First-principles data

(2×2) adatom and rest-atom reconstruction of bare Si(111), surface Si atom (bonded to 3 Si, and to Cl of the adsorbate; 0.2 Å above the adsorbate-free surface's top heavy atom) beside reacted SiH2Cl2 (split into ClH2Si (on Si) and Cl (on Si)), coverage 0.65 per nm² | r2SCAN+rVV10 (remark: the real surface's full reconstruction is left out; other products may be lower) | bond length Si-Si 2.46 Å | bond length Si-Cl (to the adsorbate) 2.07 Å
Si0.5Ge0.5(100)-(2×1) slab whose dimer atoms each carry one Cl, surface Si atom (bonded to Si and 2 Ge, and to F of the adsorbate; 3.3 Å below the adsorbate-free surface's top heavy atom) beside reacted NF3 (split into FN (on Ge and Si), F (on Si) and F (on Ge)), coverage 0.82 per nm² | r2SCAN+rVV10 (remark: one random arrangement of the alloy; other products may be lower) | bond length Si-Si 2.34 Å | shortest bond length Si-Ge 2.36 Å | longest bond length Si-Ge 2.40 Å | bond length Si-F (to the adsorbate) 1.63 Å